Formula & Space group & System & Method & Distance from the W atom to its nearest neighbour, Sb (charge +1) [Å] & Displacement of the W atom from the lattice site (charge +1) [Å] \\
\hline
zinc-blende GaSb & F-43m & W on Ga's site & r²SCAN+rVV10 & 2.67 & 0.11 \\